First-principles data

compound, system, method, remark, result
amorphous SiO2 with 4.1×10¹⁴ OH/cm², "reaction O-H* + RuO4 → O-RuO3(OH)* at a full inhibitor layer of methanesulfonic acid (bound by MeSO3H + OH* → CH3SO3* + H2O; 3.4 per nm²), less one molecule per cell,, 1.45 nm² surface unit cell", r2SCAN+rVV10, one patch of a glass that a learned potential made; the slab has a lower form, reacting H-O distance at the transition state (shorter of two) 1.09 Å; reacting H-O distance at the transition state (longer of two) 1.37 Å; reacting Ru-O distance at the transition state 2.27 Å
amorphous HfO2 with 6.7×10¹⁴ OH/cm², "reaction O-H* + Hf(MeCp)2Me(OMe) → O-Hf(MeCp)2Me* + MeOH (Hf(MeCp)2Me(OMe) = methoxo(methyl)bis(methylcyclopentadienyl)hafnium) at a full inhibitor layer of acetylacetone (enol) (bound by Hacac + OH* → C5H7O2* + H2O; 3.3 per nm²), 1.19 nm² surface unit cell", r2SCAN+rVV10, "a spectator ligand has slipped on or left its metal; a surface atom is drawn up, over an unknown barrier; an unconfirmed saddle; one patch of a glass that a learned potential made", reacting H-O distance at the transition state (shorter of two) 1.11 Å; reacting H-O distance at the transition state (longer of two) 1.33 Å; reacting Hf-O distance at the transition state (shorter of two) 2.13 Å; reacting Hf-O distance at the transition state (longer of two) 2.25 Å